amorphous InGaZnO4 (cooled at 3 K/ps), O atom (bonded to 2 In and 1 Ga; 3.52 Å from the defect) at interstitial H (charge +1; as a hydroxyl; nearest metals Zn at 2.6 Å, Ga at 2.6 Å, Zn at 2.7 Å, In at 2.8 Å and In at 3.2 Å) by r²SCAN (remark: such values missed their lab check; a learned potential made the glass; includes a lasting rearrangement of the glass) -> ¹⁷O quadrupolar coupling constant C_Q 4.58 MHz, electric field gradient asymmetry parameter 0.60
amorphous indium-gallium oxide (1:2 In:Ga), Ga atom (neighbours O at 1.81, 1.83, 1.89 and 1.89 Å; nearest metal Ga at 2.99 Å; 4.85 Å from the defect) at an O vacancy holding one H (charge 0; as H on metal; the missing O was bonded to 2 Ga; nearest metals Ga at 1.6 Å, Ga at 1.9 Å, Ga at 2.6 Å, In at 3.2 Å and Ga at 3.5 Å) by r²SCAN (remark: a learned potential made the glass; it may ionize in a larger cell; this form is never the stable one in HSE06) -> atomic s spin population ρs in the PAW sphere 0.004 electrons, spin-up minus spin-down p occupancy of the atom's PAW sphere 0.003 electrons, nd↑ − nd↓ in the atom's PAW sphere 0.001 electrons
aluminum [Fm3̄m], stretched along [100], otherwise unconstrained by r²SCAN (remark: past the first instability in r2SCAN) -> lateral strain ε_lat parallel to [010] at 35% axial extension -4.4 %, lateral strain ε_lat parallel to [010] at 37.5% axial extension -4.5 %
SiH2Cl adsorbed on Ru/Si-terminated CsCl-type RuSi(110) by optB88-vdW//rev-vdW-DF2 (remark: the same calculation in rev-vdW-DF2 missed its lab check) -> formation energy (gas-phase references: SiH₄, HCl, H₂) -2.14 eV
pre-reaction complex of the gas-phase protolysis IrCl(CO)₃ + N₂H₄ → Ir(NH₂NH)(CO)₃ + HCl, in the singlet electronic state by ωB97X-D3(BJ) -> entropy relative to the separated reactants at 298 K and 1 bar -155.8 J/(mol K), Hirshfeld group charge Q of the atoms originating from the first reactant -0.17 e
the gas-phase reaction AlH(CH3)F → AlH(CH3) + F by ωB97M(2)//PBE0-D3(BJ) (remark: not checked against measurements) -> 298 K enthalpy of reaction 664.7 kJ/mol
otherwise H-covered Si(110), band of the rock of SiH3 bonded to Si (mixed with the rock of SiH2 bonded to two Si; 2 modes per cell) at the reacting site before the step Si2H5* → SiH* + SiH4(g) (at two bonded surface atoms (Si-Si2H5 and Si-H)), 1.3 nm² cell by r2SCAN+rVV10 (remark: not checked against measurements; this method's intensities are noisy on Si and Ge, and weak ones by twofold or more) -> IIR per cell (E ⊥ surface) 17 km/mol
tetragonal (P42/nmc) Hf0.5Zr0.5O2 with Sc on 6.25% of the cation sites and compensating vacancies on 1.56% of the O sites, clamped to the polar phase's (111) plane at +2% biaxial strain, in its own lowest orientation, one quasi-random Hf15Zr15Sc2O63 cell by HSE06 on r2SCAN+rVV10 geometries (remark: the same calculation in r2SCAN+rVV10 missed its lab check; the tetragonal cell is distorted, and is tetragonal only on average) -> energy relative to the polar o-phase (Pca2_1) film 19.7 meV per formula unit
the gas-phase dissociative electron attachment e⁻ + WSCl → WCl⁻ + S by B2GP-PLYP-D3(BJ)//ωB97X-D3(BJ) (remark: not checked against measurements) -> 0 K thermochemical threshold energy 4.17 eV
gas-phase addition of HI to MoO₂F₂ to form MoO(OH)F₂I by ωB97M-V//ωB97X-D3(BJ) (remark: not checked against measurements) -> singlet TS enthalpy relative to isolated reactants (T = 298 K) 59.4 kJ/mol
clean Ru(0001), bis(ethylcyclopentadienyl)ruthenium adsorbed on a full inhibitor layer of butylamine (bound by BuNH2 → C4H10N* + ½ H2; 2.5 per nm²), less one molecule per cell,, supercell area 1.57 nm², p_gas = 10 Pa by transition-state theory on optB88-vdW//r2SCAN+rVV10 (remark: not checked against measurements; with estimated vibrations) -> log₁₀ of the equilibrium fractional surface coverage of the undissociated molecule at 250 °C, reactions excluded -0.4
(101)-oriented alpha-cristobalite SiO₂ with 4.9 Q3 Si-OH surface sites per nm², band of the O-H stretch of OH bonded to Si (3 modes per cell) at the reacting site after the step Hf-O-H* + ZrCl4 → Hf-O-ZrCl3* + HCl (earlier: HfCl4 binds at O-H and loses Cl as HCl, then H2O replaces the grafted group's Cl with OH, releasing HCl (three times)), A_cell = 1.6 nm² by r2SCAN+rVV10 (remark: such values missed their lab check in r2SCAN+rVV10; the product may have lower forms) -> lowest harmonic normal-mode frequency within the band 3748 cm⁻¹, harmonic wave number of the uppermost mode in the band 3811 cm⁻¹, harmonic vibrational frequency for an electric field normal to the surface 3770 cm⁻¹, infrared absorption wavenumber (harmonic approx., in-plane field) 3779 cm⁻¹
O adsorbed on clean Cu(110), coverage 1.4 nm⁻², reaction 1/2 O2(g) → O(surface), A = 0.72 nm² per surface cell by RPBE//r2SCAN+rVV10 (remark: r2SCAN+rVV10 missed its lab check) -> average reaction energy from zero to this coverage -1.16 eV
isolated system of one neutral selenium atom and one neutral lead atom, lowest-lying state found, central collision (b = 0), energy in the centre-of-mass frame by scalar-relativistic Hartree-Fock (remark: not checked against measurements; lacks spin-orbit coupling, which matters here) -> r_min(E = 1 eV) 1.975 Å, r_min(E = 3 eV) 1.887 Å, r_min(E = 10 eV) 1.712 Å, r_min(E = 30 eV) 1.485 Å, r_min(E = 100 eV) 1.202 Å
amorphous In-Ga-Zn oxide (In:Ga:Zn = 1:3:6), Ga atom (neighbours O at 1.84, 1.85 and 1.86 Å; nearest metal Zn at 2.62 Å; 3.08 Å from the defect) with the most spin in its sphere at an O vacancy holding one H (charge 0; as H on metal; the missing O was bonded to 2 Ga and 2 Zn; nearest metals Zn at 1.8 Å, Zn at 2.2 Å, Ga at 2.7 Å, Ga at 3.1 Å and Ga at 3.4 Å) by r²SCAN (remark: not checked against measurements; a learned potential made the glass; this method's Ga and In couplings were 30 to 70% too small in two measured radicals; the isotropic part lacks core polarization; this form is never the stable one in HSE06) -> ⁶⁹Ga isotropic HFC constant 2170 MHz, gallium-69 principal hyperfine value of least magnitude 2102 MHz, principal ⁶⁹Ga hyperfine coupling constant of intermediate magnitude 2104 MHz, principal ⁶⁹Ga hyperfine coupling constant of largest magnitude 2303 MHz
amorphous mixed oxide of indium, gallium and zinc in the atomic proportions 5:1:6, O atom (neighbours Zn at 1.94 Å (which has 3 O), In at 2.09 Å (6 O), In at 2.16 Å (6 O); 3.1 Å from the defect) at an O vacancy (charge 0; the missing O was bonded to 1 In, 1 Ga and 1 Zn; nearest metals Zn at 1.5 Å, Ga at 1.7 Å, In at 2.7 Å, Zn at 3.2 Å and Zn at 3.4 Å), 1 eV broadening applied, energy calibrant: measured ZnO peak by r2SCAN with half a core hole (remark: not checked against measurements; a learned potential made the glass; it may ionize in a larger cell) -> X-ray absorption cross-section σ at O K-edge peak 1 of 4 0.70 Mb, σ_abs at O K-edge peak 2 of 4 0.70 Mb, O K-edge XANES peak cross-section (peak 3 of 4) 1.05 Mb, photoabsorption cross-section σ at O K-edge peak 4 of 4 0.44 Mb
gas-phase reaction Rh(MeCp)(chd) + NH3 → Rh(NH2)(chd) + MeCpH, chd: 1,3-cyclohexadiene by transition-state theory on r2SCAN-D4//PBE0-D3(BJ) (remark: not checked against measurements; the saddle lies below the separated products; the barrier from the reactants' complex may be much higher) -> log10 of the rate per molecule in s⁻¹ at a co-reactant partial pressure of 100 Pa and 200 °C -12.5, log10 of the rate per molecule in s⁻¹ at a co-reactant partial pressure of 100 Pa and 300 °C -9.9, log10 of the rate per molecule in s⁻¹ at a co-reactant partial pressure of 100 Pa and 400 °C -8.1
formation of Mo(NH)* and HF* from Mo(HF)(NH)* on the Mo/N-terminated (001) facet of β-phase Mo₂N by harmonic transition-state theory on rev-vdW-DF2 (remark: this method missed its lab check on barriers) -> log10(kf/s⁻¹) at 200 °C 8.7, log10(kf/s⁻¹) at 300 °C 9.5, log10(kf/s⁻¹) at 400 °C 10.0
amorphous Si₃N₄ film surface with NH₂ and NH site densities of 4.3 and 4.3 nm⁻², respectively, Si3H8 adsorbed, supercell area 1.16 nm², p_gas = 10 Pa by transition-state theory on r2SCAN+rVV10 (remark: not checked against measurements; one patch of a glass that a learned potential made; the slab has a lower form) -> log₁₀ of the equilibrium fractional surface coverage of the undissociated molecule at 250 °C, reactions excluded -8.0
gas-phase dissociation MoO2Cl(NEt2) → MoO2Cl + NEt2 by ωB97M-V//ωB97X-D3(BJ) (remark: not checked against measurements) -> ΔE_diss(0 K) 3.55 eV
monoclinic ZrO2 [P21/c], interstitial O next to interstitial O, charge +1, spin 1/2, about C1 symmetry by DD-PBE0 on HSE06 geometries -> integrated spin density summed over all O sites 1.02 electrons, integrated spin density summed over all Zr sites -0.03 electrons
an adlayer of CHC on Hf/N-terminated HfN(100), 1.03 nm² cell by optB88-vdW//rev-vdW-DF2 (remark: not checked against measurements) -> integral formation energy per adsorbate at 2.9 nm⁻², CH₄(g)/H₂(g) references 2.95 eV, integral formation energy per adsorbate at 4.9 nm⁻², CH₄(g)/H₂(g) references 3.02 eV, integral formation energy per adsorbate at 5.8 nm⁻², CH₄(g)/H₂(g) references 3.05 eV, integral formation energy per adsorbate at 6.8 nm⁻², CH₄(g)/H₂(g) references 3.09 eV
regular Si-O bond near the interface of SiO2 on the polar faces of 4H-SiC, 0.1 Å into the amorphous SiO2 from interface 1, the Si face, (0001), of 4H-SiC against SiO2, total charge 0, reaction: Si-O + H2 → Si-H + H-O by HSE06 (remark: one path at one site in one model; not checked against measurements) -> energy of the transition state with respect to the neutral site plus free H₂ 2.53 eV, formation energy of the final state from the neutral site and gas-phase H₂ 1.75 eV
N-site-doped GaN (P63mc, [O]/([O]+[N]) = 2.78%, N_O = 1.2×10²¹ cm⁻³), periodically doped with neutral impurities, r2SCAN cell parameters from before doping, excluding SOC by LAK on r2SCAN geometries (remark: not checked against measurements) -> band velocity at EF normalised to the undoped value after correction for band folding by the dopant array 0.99, spectral weight of the unfolded band at the Fermi surface 86 %, proportion of the band's wavefunction weight on O sites at E = EF 4.1 %, band weight on replaced host atom (undoped, at FS) 1.7 %